DFT results

- a 6-atom Ni cluster on monolayer WSe2, lowest form found, unreacted with the surface: r2SCAN+rVV10 (remark: this method missed its lab check; rests on an intact structure that is metastable against reacting with the surface) ΔE for detaching one adatom to infinite separation on the surface 0.99 eV, E_4 + E_2 − EN (adsorbed clusters, N the total number of atoms) 1.50 eV, E_3 + E_3 − EN (adsorbed clusters, N the total number of atoms) 1.35 eV